Calculated properties

crystal & case & method & remark & result \\
\hline
near-interfacial O_i defect in an a-HfO₂/a-In₃GaZn₂O₈ stack & in amorphous HfO₂, 2.8 Å away from interface 1, relaxed coordination 3 × Hf + 1 × O in charge state +2 and 3 × Hf in charge state -2 & TASK & one site in one model; a metastable level in HSE06; the glass itself may hold the carrier; includes a wider rearrangement of the stack; the defect moves or rebonds away from this site; the same calculation in HSE06 missed its lab check & Fermi level above the amorphous In₃GaZn₂O₈ VBM at which charge states -1 and -2 have equal formation energy 0.06 eV \\
an O vacancy near the interface of amorphous Al2O3 on amorphous In3GaZn2O8 & 0.6 Å into the amorphous In3GaZn2O8 from interface 2 & HISS & one site in one model; a metastable level in HSE06; the glass itself may hold the carrier; the same calculation in HSE06 missed its lab check & Fermi level above the amorphous In₃GaZn₂O₈ VBM at which charge states +1 and 0 have equal formation energy 2.98 eV \\